monoclinic In₂Al₅P₂As₅ (Cm, no. 8), In-site Hg (Hg_In) (next to 4 As), site fraction 1/6; r2SCAN meta-GGA; a: 17.78 angstrom; b-axis length: 4.001 angstrom; c lattice constant: 9.990 angstrom; average distance from the impurity site to the 4 nearest atoms: 2.623 angstrom; change in cell volume per atom: -0.221 %